[r2SCAN+rVV10] isolated CO molecule on an unsupported 1H-MoS2 monolayer containing a one-ring hole (three Mo columns and three S columns removed), chemisorbed (remark: one such state, which may not be the lowest): largest displacement of an atom of the sheet = 0.09 Å, net spin moment = 2 μB
[r2SCAN+rVV10//rev-vdW-DF2] the reaction HCOOH* → COOH* + H* on Ru(10-15) precovered with 1.8 (EtCp) per nm², 1.69 nm² cell (remark: the same calculation in rev-vdW-DF2 missed its lab check on clean surfaces' barriers; an adsorbed state may be short-lived; the saddle is mainly another motion than the bond's breaking): activation barrier from the adsorbed reactant = 0.16 eV
[DFT-HSE06] cubic ordered Mg0.25Zn0.75Se in P-43m, C_Mg center, alloy with an ordered atomic arrangement (remark: a charge may not be stable; the host's gap may be too narrow): transition level above valence band (-1/-2) = 2.35 eV, transition level below conduction band (-1/-2) = 0.29 eV
[DFT-r2SCAN] substitutional carbon (C_O) with additional fluorine near the a-Al2O3/a-InGaZnO4 heterointerface, z = 1.2 Å into amorphous InGaZnO4, with z = 0 at interface 1 (remark: one site in one model; one charge is only metastable; the glass itself may hold the carrier; a nearby site is lower; a lower state of another sort isn't counted; includes a wider rearrangement of the stack; its depth differs with its charge; the same calculation in HSE06 missed its lab check): transition level above valence band of amorphous InGaZnO4 (+3/-1) = 2.23 eV
[DFT-r2SCAN] TiSi2 in Fddd, Os migration by the vacancy mechanism, on Ti's site, paired with a vacancy of Ti, axes a < b < c (remark: not checked against measurements): solute-vacancy binding energy (positive if they attract) = 0.41 eV
[DFT (LDA)] parallel bilayer of H-WTe2 on ZrS2 sliding from AbC AbA to AbC BcB stacking, site order bottom to top, uppercase = anion, coherently strained layers (remark: not checked against measurements): lattice constant = 3.534 Å
[DD-PBE0 on HSE06 geometries] zinc blende gallium(III) phosphide, Ge_P center, charge 0, spin 1/2, about C1 symmetry, nucleus: Ga with 3 P at 2.36 to 2.37 Å and 1 Ge at 2.38 Å, 2.38 Å from the atom with the most spin (remark: sensitive to the k-mesh): net spin on the atom (in its Voronoi cell) = 0.002 electrons
[LAK on r2SCAN geometries] non-crystalline In–Ga–Zn oxide with [In]:[Ga]:[Zn] = 2:1:1, Zn atom (bonded to 4 O; 3.52 Å from the defect) at an O vacancy (charge 0; the missing O was bonded to 1 In and 2 Ga; nearest metals In at 1.6 Å, Ga at 1.7 Å, Ga at 2.2 Å, Zn at 3.4 Å and Zn at 3.5 Å) (remark: such values missed their lab check; a learned potential made the glass): quadrupole coupling C_Q of ⁶⁷Zn = 24.9 MHz